Relaxed structures from a DFT study of interstitial H near the interface of SiO2 on Si0.75Ge0.25(110) strained to Si

They can include metastable forms and reference structures, such as a clean host or a free molecule. Learned potentials proposed many of the starting structures, and made any amorphous part.

A periodic cell (Ge24H7O73Si128, charge -1), relaxed in r2SCAN:
232
Lattice="10.8886 0 0 0 11.5491 0 -0.1192 0.8476 31.2664" pbc="T T T"
Si 1.509 4.106 0.541
Si 1.49 0.324 0.62
Si 7.935 2.16 0.63
Si 7.975 6.079 0.618
Si 2.868 6.044 0.677
Si 1.466 7.903 0.655
Si 2.729 9.886 0.701
Si 6.632 0.215 0.845
Si 2.896 2.207 0.764
Si 6.688 4.137 0.829
Si 6.719 8.034 0.842
Si 8.077 9.936 0.808
Si 9.5 2.206 2.449
Si 0.01 0.307 2.507
Si 0.026 4.124 2.452
Si 9.501 6.027 2.454
Ge 0.02 7.955 2.57
Si 9.545 9.929 2.619
Si 4.036 6.05 2.708
Si 3.995 9.907 2.687
Si 5.352 0.252 2.776
Si 4.046 2.185 2.779
Ge 5.41 4.124 2.804
Ge 5.403 7.997 2.791
Si 1.248 0.274 4.54
Si 8.17 2.197 4.46
Si 1.292 4.162 4.486
Si 8.21 6.046 4.487
Si 6.791 0.294 4.61
Ge 2.623 2.203 4.644
Si 2.676 6.05 4.599
Si 1.307 7.947 4.607
Ge 2.654 9.904 4.63
Ge 8.192 9.908 4.601
Si 6.864 4.132 4.652
Si 6.834 7.948 4.667
Si -0.026 0.249 6.507
Ge 9.477 2.174 6.474
Ge -0.009 4.154 6.492
Si 4.09 6.047 6.501
Si 9.505 6.09 6.46
Si -0.016 7.982 6.547
Si 5.469 0.262 6.556
Ge 4.086 2.212 6.59
Si 5.481 4.149 6.551
Si 5.446 7.974 6.567
Si 4.093 9.902 6.555
Si 9.522 9.894 6.579
Ge 8.139 6.065 8.422
Ge 1.358 0.271 8.469
Si 6.804 0.269 8.486
Si 2.715 2.225 8.533
Si 8.138 2.195 8.462
Si 1.347 4.112 8.479
Si 6.786 4.107 8.487
Ge 2.731 6.055 8.472
Si 1.349 8 8.473
Si 6.762 8.008 8.521
Si 2.752 9.877 8.494
Si 8.16 9.902 8.499
Si 9.506 2.195 10.385
Si 0.006 4.094 10.41
Si 4.091 6.091 10.429
Ge 9.556 6.069 10.402
Si 0.033 8.024 10.43
Si 9.526 9.905 10.419
Si -0.021 11.825 10.434
Ge 5.424 11.818 10.444
Si 4.03 2.205 10.466
Ge 5.434 4.13 10.455
Si 5.448 7.991 10.477
Si 4.051 9.867 10.461
Si 8.156 2.199 12.314
Si 2.699 2.192 12.396
Si 1.341 4.106 12.353
Si 6.806 4.101 12.405
Ge 2.696 6.071 12.355
Ge 8.16 6.06 12.398
Si 1.323 8.025 12.406
Si 6.761 7.995 12.437
Si 2.72 9.909 12.405
Ge 8.18 9.903 12.399
Si 1.358 11.813 12.354
Si 6.797 11.845 12.401
Ge 9.539 2.226 14.248
Si 4.068 2.191 14.315
Si 5.45 4.081 14.32
Si 0.037 4.153 14.298
Ge 4.125 6.071 14.331
Si 9.556 6.054 14.321
Ge 0.031 11.789 14.345
Si 5.441 11.846 14.324
Si -0.002 7.976 14.359
Si 5.443 8.05 14.394
Si 4.06 9.94 14.363
Si 9.509 9.864 14.392
Si 1.398 4.116 16.216
Si 6.781 4.111 16.241
Ge 8.119 6.072 16.217
Si 2.773 2.207 16.27
Ge 8.229 2.205 16.272
Si 2.739 6.006 16.252
Ge 1.373 7.977 16.344
Si 2.741 9.939 16.338
Si 8.106 9.908 16.287
Si 6.788 11.833 16.252
Si 1.388 11.861 16.321
Si 6.709 8.019 16.383
Si 0.044 4.404 18.097
Si 4.143 2.195 18.203
Si 9.714 2.381 18.164
Si 5.499 4.108 18.215
Si 4.06 5.971 18.183
Si 10.747 8.025 18.202
Si 9.476 10.012 18.18
Si 5.466 11.797 18.198
Si 0.001 11.871 18.237
Si 9.23 6.248 18.293
Si 5.275 7.949 18.336
Si 4.006 9.981 18.352
H 8.171 7.284 18.711
H 3.233 2.198 19.39
O 8.636 2.595 19.409
O 1.003 4.426 19.483
O 6.435 11.714 19.533
O 6.468 4.093 19.558
O 8.845 5.291 19.627
O 3.153 5.956 19.557
O 8.595 10.164 19.579
O 0.884 11.655 19.623
O 3.123 10.282 19.732
O 5.982 7.671 19.818
Si 8.02 3.972 20.006
Si 1.919 5.375 20.414
Si 0.321 7.971 20.485
Si 7.449 10.869 20.459
Si 1.782 10.689 20.563
O 1.098 6.634 21.014
O 1.057 9.321 21.019
H 9.87 7.956 21.112
Si 6.07 8.208 21.323
O 6.689 9.702 21.294
O 8.054 11.914 21.537
O 8.18 3.856 21.599
O 2.495 4.532 21.668
O 2.011 11.486 21.948
O 4.602 8.293 22.023
O 6.914 7.201 22.301
O 3.094 2.134 22.622
O 4.951 3.996 22.61
Si 3.346 3.726 22.743
O 9.11 6.09 22.934
Si 7.675 0.829 23.032
Si 8.688 4.517 22.964
O 6.529 1.959 23.09
Si 2.092 0.991 23.162
Si 8.068 7.225 23.449
O 9.982 3.73 23.508
O 0.694 1.665 23.636
Si 6.057 3.393 23.646
Si 4.444 8.358 23.628
O 8.419 8.812 23.645
O 9.002 1.304 23.8
O 7.051 11.126 23.81
O 7.362 4.321 23.901
O 3.205 9.293 24.032
Si 10.212 2.282 24.196
O 4.114 6.875 24.22
O 2.91 4.103 24.273
O 5.826 8.91 24.282
Si 7.252 9.669 24.417
O 2.683 11.799 24.486
H 0.401 9.216 24.679
O 0.78 10.076 24.871
O 7.825 6.805 25.022
Si 2.379 10.291 24.998
O 5.297 3.276 25.084
Si 3.853 3.824 25.569
Si 3.589 6.713 25.747
O 10.146 2.512 25.811
O 1.985 6.975 25.83
O 7.624 9.873 25.983
O 10.277 7.157 26.116
O 9.087 4.872 26.343
O 3.971 5.254 26.333
Si 8.804 6.463 26.266
O 3.198 2.711 26.523
O 2.852 10.063 26.54
H 6.734 12.229 26.467
O 4.338 7.859 26.594
Si 0.794 7.036 26.916
Si 9.471 3.428 26.96
Si 6.795 10.862 26.981
O 5.317 10.276 27.161
Si 4.064 9.295 27.286
O 8.127 2.794 27.62
O 8.121 7.033 27.613
O 1.36 1.308 27.805
O 0.878 5.746 27.864
O 1.009 8.293 27.898
Si 2.63 2.288 27.957
O 10.467 3.583 28.233
O 7.473 10.853 28.452
O 9.855 12.02 28.549
O 9.681 9.416 28.716
O 3.737 1.492 28.837
O 2.162 3.626 28.75
Si 0.784 4.471 28.829
O 7.375 4.955 28.919
O 3.863 8.917 28.853
Si 7.452 3.356 28.982
Si 7.421 6.554 28.98
Si 0.526 12.12 28.97
O 5.928 2.842 29.067
O 5.917 7.157 29.073
Si 0.357 9.176 29.063
O 1.105 10.613 29.135
Si 8.929 10.8 29.097
Si 4.768 8.005 29.846
Si 4.801 2.066 29.91
O 8.307 2.913 30.3
O 8.317 6.987 30.274
O 0.643 1.327 30.4
O 0.543 4.898 30.371
O 0.48 8.51 30.529
O 3.782 6.994 30.645
O 8.866 10.901 30.703
O 5.522 0.906 30.775
H 3.551 10.752 30.825
O 4.003 3.053 30.912
O 5.522 9.009 30.862
H 5.592 5.031 30.98

A periodic cell (Ge24H7O73Si128, charge -1), relaxed in r2SCAN:
232
Lattice="10.8886 0 0 0 11.5491 0 -0.1192 0.8476 31.2664" pbc="T T T"
Si 1.486 0.331 0.629
Si 7.932 2.171 0.644
Si 1.509 4.117 0.55
Si 7.973 6.089 0.624
Si 2.87 6.054 0.683
Si 1.465 7.91 0.664
Si 2.727 9.894 0.712
Si 2.892 2.215 0.775
Si 6.685 4.148 0.842
Si 6.711 8.043 0.845
Si 8.072 9.941 0.814
Si 6.632 0.224 0.859
Si 0.005 0.317 2.516
Si 9.498 2.218 2.46
Si 0.023 4.138 2.458
Si 9.496 6.039 2.458
Ge 0.017 7.964 2.577
Si 9.541 9.938 2.625
Si 4.034 6.061 2.715
Si 3.991 9.918 2.7
Si 5.348 0.263 2.786
Si 4.042 2.196 2.79
Ge 5.406 4.135 2.817
Ge 5.399 8.007 2.798
Si 8.168 2.211 4.472
Si 1.285 4.176 4.495
Si 8.209 6.056 4.493
Si 1.242 0.287 4.552
Si 6.789 0.307 4.62
Si 2.671 6.062 4.606
Si 1.3 7.958 4.616
Ge 2.647 9.916 4.642
Ge 8.188 9.919 4.609
Ge 2.617 2.217 4.653
Si 6.861 4.144 4.667
Si 6.83 7.959 4.676
Si 10.856 0.263 6.52
Ge 9.473 2.19 6.488
Ge -0.014 4.172 6.501
Si 4.085 6.06 6.509
Si 9.496 6.105 6.469
Si 5.463 0.276 6.564
Ge 4.08 2.226 6.6
Si 5.476 4.163 6.568
Si -0.021 7.994 6.557
Si 5.439 7.987 6.577
Si 4.088 9.916 6.568
Si 9.516 9.906 6.588
Ge 8.138 6.083 8.433
Ge 1.353 0.288 8.482
Si 6.798 0.286 8.493
Si 2.708 2.246 8.542
Si 8.129 2.215 8.475
Si 1.34 4.133 8.49
Si 6.779 4.129 8.509
Ge 2.729 6.071 8.482
Si 1.345 8.014 8.483
Si 6.752 8.019 8.534
Si 2.748 9.892 8.509
Si 8.147 9.914 8.504
Si -0.041 0.292 10.44
Ge 5.415 0.291 10.448
Si 9.502 2.222 10.394
Si -0.008 4.123 10.413
Si 4.083 6.107 10.444
Ge 9.527 6.085 10.428
Si 0.018 8.029 10.428
Si 9.52 9.913 10.419
Si 4.025 2.232 10.475
Ge 5.437 4.155 10.493
Si 5.449 8.001 10.503
Si 4.052 9.881 10.476
Si 8.151 2.237 12.322
Si 2.669 2.212 12.39
Si 1.305 4.124 12.366
Si 6.825 4.16 12.441
Ge 2.667 6.088 12.359
Si 1.298 8.048 12.408
Si 2.7 9.929 12.406
Ge 8.165 9.909 12.39
Si 1.335 11.83 12.359
Si 6.814 11.869 12.385
Ge 8.259 6.079 12.524
Si 6.783 7.974 12.45
Si 4.069 2.189 14.28
Ge 9.54 2.258 14.251
Si 5.418 4.093 14.327
Ge 4.098 6.089 14.338
Si 4.058 9.98 14.349
Si 5.453 11.865 14.291
Si 0.045 4.176 14.352
Si 0.01 8.018 14.387
Si 5.408 8.07 14.371
Si 9.495 9.88 14.377
Ge 0.012 11.805 14.359
Si 9.62 6.091 14.623
Si 2.811 2.173 16.247
Si 1.488 4.091 16.212
Si 6.753 11.854 16.249
Ge 8.187 2.228 16.256
Si 6.652 4.068 16.314
Si 2.72 6.062 16.265
Ge 7.853 6.085 16.26
Ge 1.416 8.084 16.339
Si 8.072 9.931 16.261
Si 1.372 11.879 16.334
Si 6.601 8.096 16.397
Si 2.804 10.007 16.353
Si 9.982 6.075 17.213
Si 0.171 4.225 18.102
Si 9.435 10.002 18.147
Si 4.07 2.141 18.237
Si 9.638 2.377 18.157
Si 4.006 5.989 18.214
Si 10.738 8.036 18.16
Si 5.469 11.803 18.229
Si -0.045 11.871 18.243
Si 5.37 4.069 18.292
Si 5.247 7.96 18.375
Si 4.003 10.001 18.413
H 3.102 2.088 19.376
O 8.592 2.773 19.372
H 7.844 6.231 19.542
O 6.487 11.762 19.533
O 0.939 4.378 19.572
O 8.485 5.511 19.603
O 3.045 5.992 19.555
O 8.567 10.108 19.565
O 0.817 11.665 19.641
O 6.299 4.043 19.674
O 6.152 7.646 19.776
O 3.065 10.296 19.755
Si 7.876 4.06 20.027
Si 1.861 5.378 20.454
Si 0.222 7.936 20.467
Si 7.459 10.867 20.454
Si 1.708 10.678 20.566
O 1.001 6.616 21.037
O 0.963 9.301 20.963
H 9.772 7.933 21.093
Si 6.123 8.192 21.3
O 6.659 9.716 21.279
O 8.097 11.888 21.539
O 8.208 3.901 21.588
O 2.49 4.564 21.698
O 4.641 8.213 21.973
O 1.934 11.452 21.963
O 6.987 7.197 22.267
O 3.05 2.121 22.576
O 4.938 3.965 22.608
Si 3.332 3.705 22.744
Si 7.689 0.812 23.029
Si 8.696 4.519 22.98
O 9.148 6.084 22.967
O 6.559 1.96 23.06
Si 2.07 0.975 23.156
O 9.97 3.702 23.519
Si 8.107 7.23 23.456
Si 6.058 3.377 23.638
Si 4.461 8.321 23.582
O 8.442 8.821 23.637
O 0.691 1.653 23.671
O 9.004 1.271 23.823
O 7.032 11.116 23.79
O 7.35 4.327 23.889
O 3.238 9.286 23.963
Si 10.204 2.263 24.222
O 4.111 6.854 24.197
O 5.847 8.873 24.23
O 2.909 4.057 24.28
Si 7.255 9.661 24.401
O 2.703 11.781 24.458
H 0.418 9.183 24.7
O 0.807 10.054 24.8
Si 2.404 10.265 24.949
O 7.841 6.817 25.024
O 5.304 3.243 25.076
Si 3.863 3.798 25.571
Si 3.606 6.7 25.734
O 10.134 2.503 25.831
O 2.004 6.975 25.834
O 7.619 9.864 25.965
O 10.292 7.152 26.115
O 9.087 4.871 26.342
O 3.989 5.239 26.313
Si 8.816 6.464 26.273
O 3.215 2.696 26.538
O 2.865 10.018 26.49
H 6.752 12.226 26.454
O 4.375 7.844 26.566
Si 0.808 7.034 26.92
Si 9.466 3.43 26.977
Si 6.8 10.859 26.97
O 5.316 10.282 27.132
Si 4.081 9.278 27.26
O 8.121 2.799 27.633
O 8.132 7.036 27.618
O 1.358 1.31 27.81
O 0.891 5.743 27.862
O 1.015 8.294 27.898
Si 2.632 2.282 27.971
O 10.466 3.591 28.243
O 7.477 10.84 28.438
O 9.854 12.018 28.552
O 9.687 9.415 28.717
O 2.164 3.626 28.753
Si 0.789 4.473 28.837
O 3.873 8.909 28.826
O 3.734 1.487 28.854
O 7.373 4.96 28.918
Si 7.444 3.362 28.995
Si 7.423 6.559 28.984
Si 0.525 12.12 28.976
O 5.92 2.85 29.072
O 5.919 7.161 29.069
Si 0.362 9.176 29.067
O 1.109 10.614 29.129
Si 8.928 10.796 29.098
Si 4.769 8.01 29.842
Si 4.799 2.071 29.924
O 8.3 2.922 30.311
O 8.316 6.994 30.278
O 0.641 1.327 30.404
O 0.548 4.908 30.374
O 0.487 8.513 30.531
O 3.777 7.007 30.641
O 8.854 10.9 30.701
O 5.526 0.914 30.785
H 3.548 10.76 30.834
O 3.998 3.06 30.92
O 5.521 9.017 30.854
H 5.591 5.039 30.99

A periodic cell (Ge24H7O73Si128, net moment 1 μB), relaxed in r2SCAN:
232
Lattice="10.8886 0 0 0 11.5491 0 -0.1192 0.8476 31.2664" pbc="T T T"
Si 1.512 4.096 0.548
Si 1.498 0.323 0.616
Si 7.939 2.16 0.63
Si 7.975 6.078 0.626
Si 1.469 7.901 0.647
Si 2.866 6.037 0.68
Si 2.733 9.883 0.698
Si 6.636 0.216 0.846
Si 2.903 2.204 0.772
Si 6.691 4.135 0.831
Si 6.722 8.035 0.842
Si 8.081 9.937 0.804
Si 0.012 0.303 2.502
Si 9.502 2.202 2.451
Si 0.025 4.12 2.456
Si 9.503 6.025 2.461
Ge 0.022 7.952 2.566
Si 9.546 9.926 2.618
Si 4.035 6.048 2.71
Si 3.996 9.904 2.687
Si 5.354 0.247 2.777
Si 4.053 2.182 2.785
Ge 5.41 4.123 2.804
Ge 5.403 7.994 2.791
Si 1.247 0.27 4.537
Si 8.168 2.193 4.46
Si 1.292 4.159 4.489
Si 8.209 6.043 4.492
Si 6.792 0.289 4.611
Ge 2.621 2.199 4.643
Si 2.674 6.047 4.599
Si 1.306 7.944 4.604
Ge 2.652 9.901 4.629
Ge 8.192 9.904 4.599
Si 6.864 4.129 4.652
Si 6.833 7.945 4.667
Si 10.86 0.245 6.504
Ge 9.475 2.169 6.473
Ge -0.012 4.15 6.493
Si 5.477 4.145 6.547
Si 4.088 6.043 6.499
Si 9.504 6.087 6.466
Si -0.019 7.979 6.544
Si 5.465 0.257 6.554
Ge 4.084 2.208 6.589
Si 5.442 7.97 6.565
Si 4.09 9.898 6.554
Si 9.52 9.89 6.577
Ge 8.134 6.061 8.428
Ge 1.355 0.267 8.465
Si 6.799 0.265 8.483
Si 2.711 2.221 8.531
Si 8.132 2.19 8.459
Si 1.343 4.107 8.479
Si 6.782 4.103 8.483
Ge 2.726 6.05 8.467
Si 1.346 7.995 8.47
Si 6.758 8.005 8.518
Si 2.748 9.873 8.492
Si 8.154 9.898 8.495
Si 9.498 2.189 10.382
Si -0.002 4.087 10.41
Ge 5.428 4.125 10.449
Si 4.087 6.085 10.423
Ge 9.552 6.063 10.409
Si 0.026 8.019 10.424
Si 9.523 9.9 10.411
Si -0.028 11.822 10.428
Ge 5.417 11.814 10.44
Si 4.023 2.202 10.465
Si 5.442 7.985 10.473
Si 4.046 9.862 10.46
Si 8.148 2.191 12.312
Ge 2.685 6.063 12.344
Si 1.348 11.81 12.349
Si 2.691 2.187 12.397
Si 1.329 4.1 12.355
Si 6.802 4.094 12.396
Ge 8.155 6.053 12.409
Si 1.317 8.019 12.398
Si 6.759 7.991 12.43
Si 2.708 9.906 12.4
Ge 8.178 9.898 12.389
Si 6.791 11.834 12.394
Ge 9.533 2.215 14.246
Si 4.075 2.174 14.306
Si 0.026 4.144 14.308
Si 5.443 4.074 14.305
Ge 4.116 6.063 14.314
Si 9.55 6.058 14.346
Si -0.013 7.979 14.349
Ge 0.03 11.783 14.346
Si 5.438 11.826 14.317
Si 5.416 8.05 14.368
Si 4.035 9.934 14.362
Si 9.499 9.863 14.384
Si 1.46 4.093 16.176
Si 6.756 4.096 16.237
Si 2.75 6.013 16.248
Ge 8.058 6.077 16.204
Si 2.815 2.176 16.279
Ge 8.21 2.193 16.259
Ge 1.355 7.961 16.329
Si 8.096 9.895 16.278
Si 6.775 11.82 16.251
Si 1.388 11.854 16.323
Si 6.655 8.035 16.364
Si 2.731 9.928 16.353
Si 0.167 4.165 18.084
Si 4.165 2.198 18.234
Si 9.67 2.278 18.168
Si 5.504 4.13 18.217
Si 4.044 5.973 18.189
Si 10.769 7.982 18.228
Si 9.462 9.965 18.175
Si 0.008 11.809 18.239
Si 5.477 11.795 18.21
Si 9.012 6.472 18.306
Si 5.242 7.957 18.356
Si 3.997 9.993 18.367
H 8.006 7.373 18.923
H 3.239 2.197 19.408
O 8.633 2.567 19.424
O 9.025 5.196 19.364
O 6.54 4.2 19.511
O 0.989 4.379 19.5
O 3.112 5.94 19.545
O 6.471 11.706 19.522
O 8.593 10.112 19.578
O 0.867 11.611 19.634
O 3.126 10.289 19.75
O 5.948 7.672 19.837
Si 8.084 4.002 19.939
Si 1.91 5.343 20.432
Si 0.318 7.941 20.52
Si 7.462 10.85 20.463
Si 1.782 10.67 20.588
O 1.061 6.581 21.027
O 1.081 9.281 21.02
H 9.86 7.949 21.126
Si 6.052 8.213 21.347
O 6.673 9.704 21.292
O 8.285 4.032 21.515
O 8.096 11.887 21.526
O 2.49 4.495 21.666
O 4.584 8.301 22.038
O 1.987 11.476 21.963
O 6.92 7.216 22.31
O 3.117 2.108 22.615
O 4.955 3.996 22.57
Si 3.36 3.7 22.743
Si 8.728 4.588 22.949
Si 7.702 0.842 23.01
O 6.59 2.008 23
O 9.144 6.162 22.963
Si 2.095 0.99 23.174
O 9.99 3.754 23.489
Si 8.065 7.266 23.476
O 0.711 1.7 23.629
Si 6.081 3.415 23.598
Si 4.422 8.373 23.646
O 8.393 8.857 23.657
O 9.027 1.315 23.775
O 7.372 4.367 23.826
O 7.032 11.172 23.799
O 3.17 9.291 24.041
Si 10.222 2.307 24.187
O 4.117 6.882 24.226
O 2.937 4.084 24.269
O 5.802 8.953 24.281
Si 7.225 9.717 24.425
O 2.675 11.796 24.495
H 0.332 9.257 24.914
O 0.76 10.115 24.89
O 5.336 3.276 25.04
O 7.821 6.831 25.04
Si 2.362 10.293 25.022
Si 3.894 3.813 25.56
O 10.143 2.532 25.798
Si 3.603 6.706 25.757
O 1.997 6.951 25.85
O 7.601 9.925 25.985
O 10.286 7.166 26.113
O 9.084 4.883 26.337
O 4.01 5.244 26.32
Si 8.81 6.476 26.277
O 3.253 2.697 26.517
H 6.672 12.258 26.493
O 4.349 7.859 26.596
O 2.853 10.053 26.552
Si 0.798 7.036 26.927
Si 9.471 3.439 26.959
Si 6.771 10.893 27.007
O 5.311 10.272 27.206
Si 4.062 9.285 27.306
O 8.129 2.801 27.617
O 8.136 7.045 27.627
O 1.376 1.315 27.79
Si 2.65 2.291 27.947
O 0.859 5.763 27.892
O 1.009 8.31 27.884
O 10.474 3.582 28.225
O 7.481 10.889 28.46
O 9.869 12.038 28.549
O 2.175 3.639 28.719
O 9.686 9.435 28.711
O 3.743 1.495 28.842
Si 0.789 4.466 28.831
O 7.389 4.958 28.92
O 3.847 8.889 28.865
Si 7.457 3.358 28.984
Si 7.43 6.557 28.989
Si 0.543 12.132 28.961
O 5.932 2.85 29.07
O 5.923 7.153 29.078
Si 0.361 9.188 29.058
O 1.115 10.622 29.129
Si 8.94 10.821 29.098
Si 4.806 2.071 29.914
Si 4.77 7.99 29.856
O 8.312 2.912 30.301
O 8.324 6.989 30.285
O 0.667 1.34 30.39
O 0.549 4.871 30.379
O 0.485 8.514 30.52
O 3.793 6.974 30.658
O 8.879 10.912 30.706
O 5.525 0.911 30.779
H 3.56 10.75 30.827
O 4.004 3.058 30.915
O 5.519 9.003 30.865
H 5.597 5.029 30.98

A periodic cell (Ge24H7O73Si128, charge +1), relaxed in r2SCAN:
232
Lattice="10.8886 0 0 0 11.5491 0 -0.1192 0.8476 31.2664" pbc="T T T"
Si 1.519 4.103 0.546
Si 1.502 0.335 0.608
Si 7.939 2.171 0.628
Si 7.973 6.091 0.627
Si 1.473 7.91 0.637
Si 2.869 6.045 0.674
Si 2.733 9.893 0.694
Si 6.635 0.227 0.836
Si 2.908 2.211 0.77
Si 6.69 4.146 0.83
Si 6.72 8.049 0.833
Si 8.082 9.95 0.792
Si 9.499 2.21 2.45
Si 0.022 4.129 2.45
Si 0.008 0.312 2.494
Si 9.501 6.034 2.459
Ge 0.02 7.961 2.556
Si 9.543 9.934 2.611
Si 4.034 6.059 2.708
Si 3.992 9.915 2.686
Si 5.354 0.255 2.771
Si 4.056 2.19 2.782
Ge 5.408 4.134 2.804
Ge 5.4 8.006 2.784
Si 1.24 0.279 4.532
Si 8.161 2.201 4.457
Si 1.288 4.167 4.482
Si 8.202 6.052 4.486
Si 6.787 0.296 4.608
Ge 2.616 2.207 4.636
Si 2.669 6.055 4.596
Si 1.3 7.952 4.599
Ge 2.644 9.91 4.626
Ge 8.187 9.911 4.593
Si 6.859 4.137 4.655
Si 6.826 7.955 4.663
Si 10.85 0.253 6.5
Ge 9.466 2.177 6.471
Ge -0.021 4.156 6.486
Si 4.08 6.05 6.499
Si 9.497 6.094 6.457
Si 10.862 7.986 6.541
Si 5.455 0.264 6.55
Ge 4.074 2.214 6.585
Si 5.468 4.15 6.553
Si 5.432 7.979 6.562
Si 4.079 9.905 6.555
Si 9.512 9.896 6.571
Ge 8.119 6.068 8.412
Ge 1.341 0.274 8.465
Si 6.788 0.271 8.482
Si 2.699 2.227 8.526
Si 8.122 2.195 8.458
Si 1.331 4.112 8.473
Si 6.771 4.107 8.494
Ge 2.713 6.055 8.466
Si 1.334 8.001 8.471
Si 6.746 8.012 8.517
Si 2.732 9.88 8.493
Si 8.143 9.904 8.488
Si 9.482 2.193 10.385
Si -0.018 4.091 10.403
Si 4.073 6.09 10.423
Ge 9.537 6.066 10.386
Si 0.011 8.023 10.426
Si 9.508 9.906 10.407
Si -0.04 11.827 10.433
Ge 5.399 11.82 10.437
Si 4.007 2.207 10.463
Ge 5.411 4.129 10.466
Si 5.423 7.993 10.471
Si 4.029 9.869 10.463
Si 8.121 2.196 12.312
Si 1.313 4.106 12.346
Ge 2.671 6.068 12.344
Si 2.675 2.195 12.396
Si 6.774 4.099 12.431
Ge 8.124 6.06 12.368
Si 1.303 8.024 12.404
Si 6.734 7.999 12.431
Si 2.7 9.906 12.413
Ge 8.152 9.905 12.377
Si 1.339 11.813 12.357
Si 6.763 11.839 12.398
Ge 9.515 2.221 14.235
Si 4.044 2.177 14.317
Si -0.001 4.157 14.29
Ge 4.088 6.071 14.33
Si 9.523 6.069 14.284
Ge 0.009 11.785 14.347
Si 5.405 11.828 14.324
Si 5.414 4.079 14.366
Si -0.036 7.987 14.351
Si 5.411 8.041 14.392
Si 4.013 9.926 14.39
Si 9.477 9.872 14.364
Si 1.421 4.106 16.172
Ge 8.074 6.08 16.172
Si 2.747 2.174 16.267
Ge 8.199 2.18 16.253
Si 6.768 4.098 16.305
Si 2.702 6.04 16.253
Si 8.079 9.911 16.254
Si 6.745 11.824 16.254
Ge 1.286 7.98 16.372
Si 6.68 8.032 16.385
Si 2.697 9.929 16.387
Si 1.327 11.851 16.352
Si 9.484 5.957 18.036
Si 0.145 4.199 18.09
Si 4.082 2.153 18.228
Si 9.629 2.317 18.173
Si 5.34 4.119 18.19
Si 3.995 6.044 18.198
Si 9.397 9.96 18.17
Si 5.46 11.794 18.221
Si 10.658 7.972 18.276
Si -0.056 11.808 18.286
Si 5.298 7.966 18.377
Si 3.991 9.983 18.391
O 8.489 2.76 19.324
O 8.441 5.518 19.277
H 3.184 2.183 19.422
O 1.008 4.351 19.506
O 8.488 10.073 19.546
O 3.064 6.025 19.552
O 6.436 11.76 19.552
O 0.838 11.588 19.651
O 6.285 4.118 19.808
O 6.095 7.67 19.812
O 3.121 10.289 19.769
Si 8.003 4.144 19.963
Si 1.889 5.354 20.429
Si 7.425 10.861 20.463
H 5.76 4.074 20.646
Si 0.272 7.933 20.559
Si 1.769 10.657 20.6
O 0.993 6.547 21.046
O 1.083 9.258 21.023
H 9.836 7.976 21.206
Si 6.106 8.207 21.338
O 6.632 9.736 21.312
O 8.376 4.156 21.491
O 8.136 11.882 21.494
O 2.553 4.502 21.619
O 4.623 8.227 21.999
O 1.975 11.482 21.962
O 6.996 7.227 22.298
O 5.023 3.962 22.449
O 3.161 2.101 22.58
Si 3.401 3.69 22.696
O 6.685 2.045 22.932
Si 7.765 0.844 22.984
Si 8.79 4.644 22.973
O 9.215 6.207 23.015
Si 2.129 0.993 23.168
O 10.021 3.759 23.477
Si 8.111 7.308 23.496
O 0.774 1.744 23.644
Si 6.136 3.419 23.557
Si 4.444 8.363 23.608
O 9.099 1.304 23.735
O 8.416 8.901 23.659
O 7.395 4.409 23.783
O 7.053 11.209 23.782
O 3.191 9.289 23.978
Si 10.264 2.316 24.189
O 3.009 4.106 24.211
O 4.145 6.881 24.21
O 5.819 8.974 24.227
Si 7.231 9.751 24.416
O 2.729 11.791 24.47
O 0.793 10.136 24.835
O 5.361 3.275 24.968
O 7.838 6.866 25.047
H 0.334 9.302 24.952
Si 2.395 10.285 24.983
Si 3.929 3.818 25.528
Si 3.639 6.712 25.748
O 10.145 2.544 25.789
O 2.033 6.951 25.852
O 7.589 9.955 25.974
O 10.311 7.176 26.098
O 9.093 4.897 26.314
O 4.054 5.241 26.289
Si 8.834 6.495 26.283
H 6.662 0.733 26.493
O 3.276 2.7 26.471
O 2.878 10.026 26.509
O 4.399 7.862 26.574
Si 0.822 7.052 26.92
Si 9.479 3.456 26.956
Si 6.77 10.919 27.011
O 5.315 10.29 27.213
Si 4.083 9.28 27.294
O 8.139 2.819 27.612
O 8.166 7.061 27.633
O 1.393 1.334 27.765
Si 2.67 2.306 27.913
O 0.868 5.788 27.894
O 1.023 8.339 27.86
O 10.492 3.601 28.209
O 7.497 10.917 28.452
O 9.886 12.061 28.541
O 2.2 3.664 28.667
O 9.701 9.46 28.696
O 3.765 1.516 28.806
Si 0.81 4.48 28.818
O 3.85 8.876 28.845
O 7.41 4.974 28.911
Si 0.564 12.153 28.944
Si 7.468 3.375 28.984
Si 7.446 6.572 28.991
Si 0.377 9.211 29.042
O 5.941 2.873 29.065
O 5.936 7.161 29.071
O 1.135 10.643 29.108
Si 8.956 10.845 29.092
Si 4.776 7.991 29.849
Si 4.811 2.089 29.9
O 8.32 2.925 30.3
O 8.333 7.003 30.289
O 0.695 1.363 30.371
O 0.573 4.866 30.368
O 0.501 8.53 30.5
O 3.8 6.977 30.654
O 8.889 10.929 30.699
O 5.526 0.926 30.765
H 3.566 10.761 30.827
O 3.995 3.066 30.897
O 5.519 9.014 30.854
H 5.596 5.037 30.98
